First-principles data

PBE gives Sr2RuNbO6 (space group I4/m) ((001)-plane biaxial strain: -0.5%) an average volume per atom of 12.7 Å3/atom.
PBE gives PtNi3Pd2Si2 (space group Pm) a mean distance d_avg of the 8 nearest atoms from the Pd site of 2.618 angstrom.
LDA predicts that hcp Al (space group P63/mmc) has a bulk modulus B0 of 77 GPa. When Al (Fm-3m) is measured, the bulk modulus is 75.2 GPa (isothermal).
SevenNet-l3i5 (machine-learned potential) gives ordered AlAs0.5Sb0.5 (space group P-4m2) ((001)-plane biaxial strain: +1%) (remark: without LO-TO splitting) an ω_max(Γ) of 324 cm^-1.